When amorphous As50Se34Te16 is calculated with r2SCAN with HSE06's shift (remark: a learned potential made the glass), the optical constant n at 1550 nm is 3.303.

When amorphous Ge43Si24Se33 is calculated with r2SCAN with HSE06's shift (remark: a learned potential made the glass), the optical constant n at 1550 nm is 3.948.

We ran r2SCAN with HSE06's shift on amorphous Ge37As30S33 (remark: a learned potential made the glass) and found that its optical constant n at 1550 nm is 3.507.

We ran r2SCAN with HSE06's shift on amorphous Ge50Se31Te19 (remark: a learned potential made the glass) and found that its optical constant n at 1550 nm is 4.156.

When amorphous As49Se51 is calculated with r2SCAN with HSE06's shift (remark: a learned potential made the glass), the optical constant n at 1550 nm is 3.000.

When amorphous Ge25Se46S29 is calculated with r2SCAN with HSE06's shift (remark: a learned potential made the glass), the optical constant n at 1550 nm is 2.297.

We ran r2SCAN with HSE06's shift on amorphous Si10Ge7Se83 (remark: a learned potential made the glass) and found that its optical constant n at 1550 nm is 2.376.

When amorphous As31Ge24Se37Te8 is calculated with r2SCAN with HSE06's shift (remark: a learned potential made the glass), the optical constant n at 1550 nm is 3.299.

When amorphous Ge37Te63 is calculated with r2SCAN with HSE06's shift (remark: a learned potential made the glass), the optical constant n at 1550 nm is 4.512.

We ran r2SCAN with HSE06's shift on amorphous Sb20Te66Se14 (remark: a learned potential made the glass) and found that its optical constant n at 1550 nm is 4.729.

We ran r2SCAN with HSE06's shift on amorphous Ge50Ga16S34 (remark: a learned potential made the glass) and found that its optical constant n at 1550 nm is 3.807.

We ran r2SCAN with HSE06's shift on amorphous Ga27Te59Se14 (remark: a learned potential made the glass) and found that its optical constant n at 1550 nm is 3.533.

When amorphous Sb30Ge6Se57Te7 is calculated with r2SCAN with HSE06's shift (remark: a learned potential made the glass), the optical constant n at 1550 nm is 3.165.

We ran r2SCAN with HSE06's shift on amorphous As15Ge10Se75 (remark: a learned potential made the glass) and found that its optical constant n at 1550 nm is 2.615.

When amorphous Ge13Se57S30 is calculated with r2SCAN with HSE06's shift (remark: a learned potential made the glass), the optical constant n at 1550 nm is 2.360.

When amorphous Sb33Ge26As11Te30 is calculated with r2SCAN with HSE06's shift (remark: a learned potential made the glass), the optical constant n at 1550 nm is 5.443.

When amorphous Ge34Si23Se43 is calculated with r2SCAN with HSE06's shift (remark: a learned potential made the glass), the optical constant n at 1550 nm is 3.233.

We ran r2SCAN with HSE06's shift on amorphous Ge7Se53Te40 (remark: a learned potential made the glass) and found that its optical constant n at 1550 nm is 3.554.

When amorphous Ge16Te84 is calculated with r2SCAN with HSE06's shift (remark: a learned potential made the glass), the optical constant n at 1550 nm is 4.451.

When amorphous Ge18Sb17Se65 is calculated with r2SCAN with HSE06's shift (remark: a learned potential made the glass), the optical constant n at 1550 nm is 2.723.

We ran r2SCAN with HSE06's shift on amorphous Sb34Te36S30 (remark: a learned potential made the glass) and found that its optical constant n at 1550 nm is 3.909.

When amorphous Si24As22Te54 is calculated with r2SCAN with HSE06's shift (remark: a learned potential made the glass), the optical constant n at 1550 nm is 3.361.

We ran r2SCAN with HSE06's shift on amorphous P10Se77S13 (remark: a learned potential made the glass) and found that its optical constant n at 1550 nm is 2.522.

We ran r2SCAN with HSE06's shift on amorphous Ge22Sb14Sn5Se59 (remark: a learned potential made the glass) and found that its optical constant n at 1550 nm is 3.014.

We ran r2SCAN with HSE06's shift on amorphous Ge21Te45S34 (remark: a learned potential made the glass) and found that its optical constant n at 1550 nm is 3.424.

When amorphous Sb40Ge25Te35 is calculated with r2SCAN with HSE06's shift (remark: a learned potential made the glass), the optical constant n at 1550 nm is 5.527.

We ran r2SCAN with HSE06's shift on amorphous Ge8Te66Se26 (remark: a learned potential made the glass) and found that its optical constant n at 1550 nm is 4.273.

When amorphous Ge28Ga26Se46 is calculated with r2SCAN with HSE06's shift (remark: a learned potential made the glass), the optical constant n at 1550 nm is 3.336.

When amorphous Sb43S57 is calculated with r2SCAN with HSE06's shift (remark: a learned potential made the glass), the optical constant n at 1550 nm is 2.933.